Within DFT-r2SCAN, the (201) surface of La3GaO6 (space group Cmc21) is found to have a surface energy γ of 1.10 J/m².

Rb2SbF5 (space group Cmcm) was studied in DFT-HSE06, where its calculated minimum direct energy gap equals 6.24 eV.

Na2O2 (space group P-62m, hexagonal) was studied in DFT-HSE06, where its calculated band-gap energy equals 3.95 eV.

InMo3Te3 (space group P63/m, hexagonal) was studied in r2SCAN+rVV10, where its volume equals 25.3 A^3/atom.

Within AFQMC on cohesion (with the RPA's size correction), AgCdF3 (space group R3c) is found to have an AFQMC atomization energy per atom of 3.19 eV per atom and a correlation fraction of the cohesive energy (E_coh^corr/E_coh) of 33.1 %.

AgGa5S8 (space group P-42m) was studied in DFT-HSE06, where its ΔH_f equals -0.74 eV per atom.

Within a photovoltaic cell's simulation (drift-diffusion, with HSE06's gap and AMSET on r2SCAN's bands), Sc2Se2S (space group C2/m, monoclinic) is found to have a power conversion efficiency under lamp illumination of 1.2 %, a fill factor under lamp illumination of 62 %, a short-circuit responsivity under the lamp spectrum of 58 mA/W and an open-circuit voltage under lamp illumination of 0.33 V.

Within DD-r2SCANH with spin-orbit coupling, MgCd2ZnTe4 (space group I-4) is found to have an offset of the lowest direct gap above the band gap computed with DD-r²SCANH of 0.00 eV.

Ag2GeO3 (space group P212121, orthorhombic) was studied in DD-r2SCANH with spin-orbit coupling, where its offset of the lowest direct gap above the band gap computed with DD-r²SCANH equals 0.03 eV.

Within r2SCAN+rVV10, Na2GaH5 (space group C2/c) is found to have a ΔH_f of -0.09 eV per atom.

The (301) surface plane of Sr3SiO5 (space group I4/mcm, tetragonal) was studied in DFT-r2SCAN (remark: may be polar), where its surface energy γ equals 1.17 J/m².

Within DFT-r2SCAN, the (21-31) surface of ScFeGe (space group P-62m) is found to have a surface energy γ of 1.65 J/m².

Ti2Si (space group I4/mcm) was studied in DFT-r2SCAN, where its G equals 109 GPa and its E-modulus equals 264 GPa.

Cu2CoO4 (space group Fd-3m, cubic) was studied in r2SCAN+U, where its ΔH_f equals -0.82 eV per atom.

Within r2SCAN+rVV10, Ag2BeSnSe4 (space group I-42m, tetragonal) is found to have a total magnetic moment per atom of 0.00 μ_B/atom.

Ca2VO3 (space group P-3m1) was studied in DFT-HSE06, where its total magnetic moment per atom equals 0.00 μ_B/atom.